formula & system & method & remark & result \\
\hline
amorphous InGaZnO4 & Zn atom (bonded to 4 O; 3.15 Å from the defect) at an O vacancy (charge +2; the missing O was bonded to 2 In and 2 Zn; nearest metals Zn at 2.0 Å, In at 2.2 Å, In at 2.5 Å, Zn at 2.6 Å and Ga at 3.1 Å) & LAK on r2SCAN geometries & such values missed their lab check; a learned potential made the glass; includes a lasting rearrangement of the glass & quadrupole coupling C_Q of ⁶⁷Zn 20.2 MHz \\
a-In–Ga–Zn–O with cation ratio In:Ga:Zn = 1:1:2 & Zn atom (bonded to 4 O at 1.90 to 2.13 Å), sample 5, generated by quenching, no defect introduced & r2SCAN with semicore states & such values missed their lab check; a learned potential made the glass; the sign means little, as η is near 1 & quadrupole coupling C_Q of ⁶⁷Zn 27.3 MHz \\
amorphous In-Ga-Zn oxide (In:Ga:Zn = 2:1:1) & Zn atom (neighbours O at 1.83, 1.87, 1.96 and 2.31 Å; nearest metal Zn at 2.80 Å; 2.4 Å from the defect) at interstitial H (charge +1; as a hydroxyl; nearest metals Zn at 2.4 Å, Ga at 2.5 Å, In at 2.7 Å, Zn at 2.8 Å and Ga at 3.1 Å) & r²SCAN & such values missed their lab check; a learned potential made the glass; the sign means little, as η is near 1 & quadrupole coupling C_Q of ⁶⁷Zn 43.2 MHz; field-gradient asymmetry η 0.88 \\
amorphous GaZnO_x (Ga/Zn = 1/1) & Zn atom (bonded to 4 O; 3.24 Å from the defect) at an O vacancy holding one H (charge -1; as H on metal; the missing O was bonded to 1 Ga and 3 Zn; nearest metals Ga at 1.5 Å, Zn at 1.7 Å, Zn at 1.8 Å, Zn at 2.0 Å and Ga at 3.3 Å) & LAK on r2SCAN geometries & such values missed their lab check; a learned potential made the glass; metals trap two of the electrons, and in HSE06 such forms are almost never as stable as charge +1 & quadrupole coupling C_Q of ⁶⁷Zn -31.7 MHz \\